Task: estimate the r²SCAN with spin-orbit coupling result for CsTaSe3 (Cmc21).
Answer: r²SCAN single-axis weight of the spin polarisation at the bottom of the conduction band 70 %, conduction-band-edge spin splitting calculated with r²SCAN 33 meV, r²SCAN spin-splitting energy ΔE at the VBM 0.000 meV, α_R (CBM, r2SCAN) 0.17 eV Å and Rashba parameter at the VBM (r2SCAN) 0.03 eV Å